| Compound | Symmetry | Case | Functional | CQ(¹¹B) [MHz] | Nuclear quadrupole coupling asymmetry η | Spin density integrated over the atom's Voronoi cell [electrons] | Ns↑ − Ns↓ in the atom's PAW sphere [electrons] | p-orbital spin population in the atom's PAW sphere [electrons] |
|---|---|---|---|---|---|---|---|---|
| h-BN | P63/mmc | C on N's site next to C on N's site, at the measured lattice, charge +1, spin 1/2, about C2v symmetry, nucleus: B with 2 N at 1.42 to 1.43 Å and 1 C at 1.52 Å, 1.52 Å from the atom with the most spin, mean of 2 alike | HSE | 4.07 | 0.09 | 0.015 | -0.001 | 0.002 |